Simulation summary

4H-SiC with aluminum and tin doping concentrations of 10^18.4 and 10^17.2 cm^-3, respectively, grown at 1650 °C, an anion share of 1 and a hydrogen pressure of 10^−1 bar | Our DFT code (r2SCAN) (remark: hydrogen from H2 or its compound with the anion, whichever gives it the lower chemical potential) | decimal logarithm of the hole number density per cubic centimetre 17.75 | log₁₀(compensating charge density/cm⁻³) 12.14 | dopant chemical potential relative to saturation 0.372 eV
SnS with Na impurities at 10^19.6 cm⁻³, grown at 500 °C under conditions corresponding to 0.8 on a scale from anion-poor (0) to anion-rich (1) | Our DFT code (r2SCAN) | decimal logarithm of the hole number density per cubic centimetre 19.98 | acceptor ionisation energy 0.00141 eV | log₁₀(compensating charge density/cm⁻³) 13.79 | dopant chemical potential relative to saturation -0.290 eV
WS2, doped with 10^17 cm⁻³ Ta, grown at 900 °C with anion share 0 | Our DFT code (r2SCAN) | decimal logarithm of the hole number density per cubic centimetre 16.80 | dopant chemical potential relative to saturation -1.49 eV
4H polytype of SiC containing 10^19.5 Al atoms/cm³ and 10^20 Ge atoms/cm³ as dopants after growth at 1600 °C with anion share 0.7 | Our DFT code (r2SCAN) | decimal logarithm of the hole number density per cubic centimetre 18.75 | log₁₀(compensating charge density/cm⁻³) 14 | dopant chemical potential relative to saturation -0.0184 eV
4H-SiC sample with 10^17 gallium impurity atoms per cubic centimeter, grown at an anion share of 0.3 and a temperature of 1425 °C | HSE06 defect energies in mass action | decimal logarithm of the hole number density per cubic centimetre 15.61 | log10 of the solid solubility limit in atoms/cm³ 17.47 | dopant chemical potential relative to saturation -0.269 eV
BAs, doped with 10^19.67 cm⁻³ Be, grown at 875 °C with anion share 0.6 | HSE (25% exact exchange, 33% in cubic BN) defect energies in mass action | decimal logarithm of the hole number density per cubic centimetre 19.67 | log₁₀(compensating charge density/cm⁻³) 12.62 | dopant chemical potential relative to saturation 0.340 eV
15% WS2-alloyed MoS2:Zr (N_Zr = 10^19.7 cm⁻³, T_growth = 650 °C, anion share = 0.7) | VASP (PBEsol with hybrid band edges) | decimal logarithm of the hole number density per cubic centimetre 15.62 | log₁₀(compensating charge density/cm⁻³) 19.25 | log10 of the solid solubility limit in atoms/cm³ 15.05 | dopant chemical potential relative to saturation 1.30 eV
GaSb–AlSb alloy (40% AlSb) doped with Ge to 10^19.33 cm⁻³, grown at 700 °C, anion share 0 and a hydrogen partial pressure of 10^−3 bar, with a post-growth anneal at 350 °C | VASP (PBEsol with hybrid band edges) | decimal logarithm of the hole number density per cubic centimetre 19.32 | acceptor ionisation energy 0.0187 eV | log₁₀(compensating charge density/cm⁻³) 17.31 | dopant chemical potential relative to saturation -0.307 eV
MoSe2 with Nb impurities at 10^20.7 cm⁻³, grown at 800 °C under conditions corresponding to 0.7 on a scale from anion-poor (0) to anion-rich (1) | VASP (PBEsol) | decimal logarithm of the hole number density per cubic centimetre 20.70 | acceptor ionisation energy 0.0840 eV | log10 of the solid solubility limit in atoms/cm³ 20.97 | dopant chemical potential relative to saturation -0.165 eV
CuGaO2, doped with 10^19.3 cm⁻³ Li, grown at 700 °C with anion share 1 and copper share 1 | VASP (PBEsol) | decimal logarithm of the hole number density per cubic centimetre 20.02
ZnSe with Ag impurities at 10^17 cm⁻³, grown at 800 °C under conditions corresponding to 0 on a scale from anion-poor (0) to anion-rich (1) | VASP (PBEsol with hybrid band edges) | decimal logarithm of the hole number density per cubic centimetre 10.62 | log10 of the solid solubility limit in atoms/cm³ 14.80 | dopant chemical potential relative to saturation 0.481 eV
ZnTe with P impurities at 10^17.62 cm⁻³, grown at 1000 °C under conditions corresponding to 0 on a scale from anion-poor (0) to anion-rich (1) | VASP (PBEsol) | decimal logarithm of the hole number density per cubic centimetre 18.18 | acceptor ionisation energy 0.0447 eV | log10 of the solid solubility limit in atoms/cm³ 20.41 | dopant chemical potential relative to saturation -1.22 eV
zinc-doped GaSb with a dopant concentration of 10^17.8 cm⁻³, annealed at 400 °C after growth at 700 °C, an anion share of 0.8 and a hydrogen partial pressure of 10^−1 bar | VASP (PBEsol with hybrid band edges) | decimal logarithm of the hole number density per cubic centimetre 18.30 | log₁₀(compensating charge density/cm⁻³) 15.54 | log10 of the solid solubility limit in atoms/cm³ 20.44 | dopant chemical potential relative to saturation -1.03 eV
Li-doped CuInSe2 (10^18.6 cm⁻³) grown at 550 °C with an anion share of 1 and a Cu share of 1 | VASP (PBEsol) | decimal logarithm of the hole number density per cubic centimetre 20.83 | log₁₀(compensating charge density/cm⁻³) 19.38 | dopant chemical potential relative to saturation -0.533 eV
SnS with Tl impurities at 10^19 cm⁻³, grown at 450 °C under conditions corresponding to 0.5 on a scale from anion-poor (0) to anion-rich (1) | VASP (PBEsol with hybrid band edges) | decimal logarithm of the hole number density per cubic centimetre 19.00 | log₁₀(compensating charge density/cm⁻³) 14.04
WSe2 with Ta impurities at 10^17.1 cm⁻³, grown at 1000 °C under conditions corresponding to 0.3 on a scale from anion-poor (0) to anion-rich (1) | VASP (PBEsol) | decimal logarithm of the hole number density per cubic centimetre 17.02 | log10 of the solid solubility limit in atoms/cm³ 21.16 | dopant chemical potential relative to saturation -1.60 eV
10% CdTe-alloyed ZnTe:P (N_P = 10^19.35 cm⁻³, T_growth = 1000 °C, anion share = 0.5) | VASP (PBEsol with hybrid band edges) | decimal logarithm of the hole number density per cubic centimetre 19.34 | acceptor ionisation energy 0.0452 eV | log₁₀(compensating charge density/cm⁻³) 17.53 | dopant chemical potential relative to saturation 0.133 eV
40% ZnTe-alloyed ZnSe:As (N_As = 10^17 cm⁻³, T_growth = 800 °C, anion share = 0) | VASP (PBEsol with hybrid band edges) | decimal logarithm of the hole number density per cubic centimetre 14.18 | log10 of the solid solubility limit in atoms/cm³ 18.63 | dopant chemical potential relative to saturation -0.529 eV
4H-SiC sample with 10^18 aluminum impurity atoms per cubic centimeter, grown at an anion share of 1 and a temperature of 1600 °C | HSE06 defect energies with PBEsol corrections in mass action | decimal logarithm of the hole number density per cubic centimetre 17.05 | dopant chemical potential relative to saturation -1.04 eV
GaAs with Zn impurities at 10^16.9 cm⁻³, grown at 1000 °C under conditions corresponding to 0.6 on a scale from anion-poor (0) to anion-rich (1) | VASP (PBEsol) | decimal logarithm of the hole number density per cubic centimetre 16.97 | log₁₀(compensating charge density/cm⁻³) 15.18 | log10 of the solid solubility limit in atoms/cm³ 20.89 | dopant chemical potential relative to saturation -1.65 eV
silicon–germanium with 39% germanium content, grown at 880 °C and doped with gallium to 10^19.33 atoms/cm³ | VASP (PBEsol with hybrid band edges) | decimal logarithm of the hole number density per cubic centimetre 19.33 | log₁₀(compensating charge density/cm⁻³) 12.56 | dopant chemical potential relative to saturation -0.338 eV
Ge, doped with 10^20.2 cm⁻³ Al, grown at 720 °C | HSE (25% exact exchange in Si, 33% in Ge) defect energies with mass action | decimal logarithm of the hole number density per cubic centimetre 20.20 | dopant chemical potential relative to saturation -0.179 eV
MoS2, doped with 10^20 cm⁻³ Ta, grown at 1100 °C with anion share 1 | VASP (PBEsol with hybrid band edges) | decimal logarithm of the hole number density per cubic centimetre 18.80 | acceptor ionisation energy 0.190 eV | log10 of the solid solubility limit in atoms/cm³ 20.47 | dopant chemical potential relative to saturation -0.310 eV
CuI with Na impurities at 10^17 cm⁻³, grown at 250 °C under conditions corresponding to 0.74 on a scale from anion-poor (0) to anion-rich (1) | VASP (PBEsol with hybrid band edges) | decimal logarithm of the hole number density per cubic centimetre 18.81 | acceptor ionisation energy 0.150 eV | log10 of the solid solubility limit in atoms/cm³ 16.31 | dopant chemical potential relative to saturation 0.0712 eV